* monolayer MoSe<sub>2</sub> on monolayer WSe<sub>2</sub> at 0° twist with AbA BcB stacking, registry given bottom first, anions in caps, strained to a shared lattice constant a, symmetric dual-gate FET doping, electronic T = 300 K, frozen ions: r2SCAN+rVV10 (remark: not checked against measurements) carrier density in layer 1 from the bottom normalized to the total of 0.3×10¹³ electrons/cm² 0.03, carrier density in layer 2 from the bottom normalized to the total of 0.3×10¹³ electrons/cm² 0.97, carrier density in layer 1 from the bottom normalized to the total of 1×10¹³ electrons/cm² 0.07, carrier density in layer 2 from the bottom normalized to the total of 1×10¹³ electrons/cm² 0.93, carrier density in layer 1 from the bottom normalized to the total of 3×10¹³ electrons/cm² 0.22, carrier density in layer 2 from the bottom normalized to the total of 3×10¹³ electrons/cm² 0.78
* 4-layer-thick WSe<sub>2</sub> sheet with an AbA-BcB-CaC-AbA stacking arrangement, sites labeled bottom to top, uppercase for anions, carriers induced equally by top and bottom gates, Fermi-Dirac occupations at 300 K, frozen geometry: rev-vdW-DF2 with spin-orbit coupling (remark: not checked against measurements) carrier density in layer 1 from the bottom normalized to the total of 0.3×10¹³ electrons/cm² 0.31, carrier density in layer 2 from the bottom normalized to the total of 0.3×10¹³ electrons/cm² 0.40, carrier density in layer 3 from the bottom normalized to the total of 0.3×10¹³ electrons/cm² 0.23, carrier density in layer 4 from the bottom normalized to the total of 0.3×10¹³ electrons/cm² 0.06, carrier density in layer 1 from the bottom normalized to the total of 1×10¹³ electrons/cm² 0.31, carrier density in layer 2 from the bottom normalized to the total of 1×10¹³ electrons/cm² 0.37
* an antiparallel bilayer of SnS2 in AbC AcB stacking, sites lettered from the bottom, anions in capitals, doped by two symmetric gates, carriers at 300 K, atoms held fixed: DFT-LDA (remark: not checked against measurements) carrier density in layer 1 from the bottom normalized to the total of 0.3×10¹³ electrons/cm² 0.35, carrier density in layer 2 from the bottom normalized to the total of 0.3×10¹³ electrons/cm² 0.65, carrier density in layer 1 from the bottom normalized to the total of 1×10¹³ electrons/cm² 0.36, carrier density in layer 2 from the bottom normalized to the total of 1×10¹³ electrons/cm² 0.64, carrier density in layer 1 from the bottom normalized to the total of 3×10¹³ electrons/cm² 0.40, carrier density in layer 2 from the bottom normalized to the total of 3×10¹³ electrons/cm² 0.60
* two-layer PtSe<sub>2</sub> with antiparallel alignment and atomic planes ordered AbC AcB from bottom to top, sites labeled bottom to top, uppercase for anions, carriers induced equally by top and bottom gates, Fermi-Dirac occupations at 300 K, frozen geometry: rev-vdW-DF2 with spin-orbit coupling (remark: not checked against measurements) carrier density in layer 1 from the bottom normalized to the total of 0.3×10¹³ electrons/cm² 0.45, carrier density in layer 2 from the bottom normalized to the total of 0.3×10¹³ electrons/cm² 0.55, carrier density in layer 1 from the bottom normalized to the total of 1×10¹³ electrons/cm² 0.45, carrier density in layer 2 from the bottom normalized to the total of 1×10¹³ electrons/cm² 0.55, carrier density in layer 1 from the bottom normalized to the total of 3×10¹³ electrons/cm² 0.45, carrier density in layer 2 from the bottom normalized to the total of 3×10¹³ electrons/cm² 0.55